{"compound": "YAlPAs", "space_group": "Pmm2", "system": "at 1 GPa", "method": "PET-OMat-S (machine-learned potential)", "cell volume per atom [Å3/atom]": 27}